formula, symmetry, case, method, remark, result
CaMn2SnO6, R3, -, r²SCAN+rVV10, -, theoretical electronic gap between occupied and empty levels 0.456 eV
Y2GaSnGe, No. 11, "point defect Al_Ga, substitution level 1/6", DFT-PBEsol, -, ΔE_sub 0.4 eV
NbPd4(100) slab, No. 87, thickness t = 6.2 Å, SevenNet-l3i5 (machine-learned potential), -, specific surface energy 1.7 J/m2
MgCdSSe, No. 123, -, DFT-r2SCAN, -, density of states within about 0.4 eV of the Fermi energy 0.083 states/eV per atom
Ca2MgCu4(101) slab, No. 140, thickness t = 12.0 Å, DFT-PBEsol, -, density of states within about 0.2 eV of the Fermi energy 0.484 states/eV per atom
Ti2Se(100) slab, No. 12, thickness t = 20.6 Å, DFT (LDA), -, E_vac − EF 4.3 eV
Cu2SiSe3(100) slab, No. 44, thickness t = 11.7 Å, HISS, -, theoretical lowest direct bandgap 1.253 eV
Rb2PbO3(110) slab, No. 62, thickness t = 7.9 Å, SCAN, -, theoretical lowest direct bandgap 2.109 eV
VNb4O12, No. 1, "point defect Mo_Nb (site 2 of 4), substitution level 1/8", DFT-r2SCAN, doubtful: the cell isn't fully relaxed, ΔE_sub 3.2 eV
RbMgCrBr6, P312, "(11-20) surface, 6.6 Å film", DFT-HSE06, -, E_vac − E_VBM 7.6 eV
SnAs, No. 160, "free-standing 2D crystal, layer count 3", rVV10, -, cleavage energy 0.5 J/m2
Ir2Co, C2/m, "(001) surface, 12.0 Å film", r²SCAN+rVV10, -, net magnetic moment μ 0.8 μB per atom
BaAuZnIn(11-20) slab, No. 160, thickness t = 9.1 Å, DFT-r2SCAN, -, density of states within about 0.2 eV of the Fermi energy 0.506 states/eV per atom
NbSn2S6, No. 148, -, rVV10, -, elastic stiffness constant C33 32.61 GPa; elastic stiffness constant C44 9.68 GPa; Poisson's ratio from the Hill-averaged bulk and shear moduli 0.272
Rb3MnH5, No. 140, -, DFT (LDA), not the ground state, maximum local spin moment 4.644 μ_B
Co3NiCu3, No. 107, -, PET-OMat-S (machine-learned potential), -, B0 168 GPa